With rVV10, we obtain for a sheet of WSnS4 (#8) (4 layers) a theoretical energy band gap of 0.0 eV.
With GGA-PBEsol, we obtain for a (001) film of FeAs (about 9 Å thick, with P for the outermost As) a theoretical energy band gap of 0.0 eV.